Simulation summary

crystal & space group & system & functional & energy relative to the unstrained cell [meV/atom] & mean in-plane stress, positive in tension [GPa] \\
\hline
SnSiGe2 & I-42d & -2% biaxial strain in the (001) plane & GFN1-xTB (tight binding) & 6.452 & -2.091 \\